Computed values

bare Mo(110) surface, bis(ethylcyclopentadienyl)ruthenium adsorbed on a full inhibitor layer of 3-hexyne (bound by hexyne → C6H9* + ½ H2; 3.3 per nm²), less one molecule per cell,, cell footprint 1.54 nm² | r2SCAN+rVV10 | shortest distance from the molecule's C to an inhibitor's H 2.54 Å | height of the precursor's Ru above the undisturbed layer's top heavy atom 2.6 Å | net Bader charge of the adsorbed molecule -0.01 e
amorphous Al2O3 surface with an OH density of 7.2 nm⁻², tricarbonyl(trimethylenemethane)ruthenium adsorbed on a full inhibitor layer of acetylacetone (enol) (bound by Hacac + OH* → C5H7O2* + H2O; 3.6 per nm²), cell footprint 1.11 nm² | r2SCAN+rVV10 (remark: one patch of a glass that a learned potential made; the slab has a lower form) | shortest distance from the molecule's C to an inhibitor's H 2.60 Å | height of the precursor's Ru above the undisturbed layer's top heavy atom 2.5 Å | net Bader charge of the adsorbed molecule -0.01 e
bare Ru(0001) surface, (cyclopentadienyl)tris(dimethylamido)hafnium adsorbed on a full inhibitor layer of acetic acid (bound by AcOH → C2H3O2* + ½ H2; 7.6 per nm²), less one molecule per cell,, cell footprint 1.57 nm² | r2SCAN+rVV10 | shortest distance from the molecule's C to an inhibitor's H 2.70 Å | height of the precursor's Hf above the undisturbed layer's top heavy atom 3.9 Å | net Bader charge of the adsorbed molecule 0.01 e